Calculated properties

We ran GGA-PBE on antifluorite K2Se and found that its electron effective mass is 0.32 m0.